Computed values

[rev-vdW-DF2] SiN(C(CH3)(NCH3))(CH3)(ads) on Cu(111) (remark: this method missed its lab check): formation energy relative to CH4(g), NH3(g), SiH4(g) and H2(g) = 3.59 eV
[rev-vdW-DF2] Rh(C2H4)2 adsorbed on Rh(211) (remark: this method missed its lab check; a pose with a barely broken bond is lower; some starts fell apart, so it may be short-lived): energy of formation from Rh(s), CH4(g) and H2(g) = 2.31 eV
[r2SCAN+rVV10//rev-vdW-DF2] surface-bound Co(CH2CHCH2) on silicon-terminated CoSi2(111) (remark: the same calculation in rev-vdW-DF2 missed its lab check): energy of formation from Co(s), CH4(g) and H2(g) = 2.02 eV
[RPBE//rev-vdW-DF2] C2H5 on Mo(110) (remark: the same calculation in rev-vdW-DF2 missed its lab check): ΔE_form (ref. CH4(g) and H2(g)) = 1.32 eV